Within r2SCAN+rVV10, the short-circuited W(110)/Pca2_1-Hf0.5Zr0.5O2(001)/W(110) heterostructure (8 cation planes thick, ordered alloy, bcc W strained to fit the film, abrupt single-domain model, polarization counted from cubic fluorite, polarized from bottom to top, with one added O atom between cation planes 1 and 2 from the bottom, one per 79 Å², neutral cell) (remark: not checked against measurements) is found to have a distance from the added O to the nearest Zr (after relaxation) of 2.08 Å, a distance from the added O to the nearest O (after relaxation) of 2.23 Å and a distance from the added O to the nearest Hf (after relaxation) of 2.01 Å.